tetragonal Cu2AgSbSe4 [I-4]; hybrid DFT (HSE06); calculated electronic band gap 0.00 eV